Simulation summary

calcium magnesium zinc oxide (CaMg<sub>14</sub>ZnO<sub>16</sub>) [Pmmm] by r2SCAN → cell volume per atom 9.7 Å3/atom
CuCd3Cl8 [C2/m] by r2SCAN+U+rVV10 → cell volume per atom 23.7 Å3/atom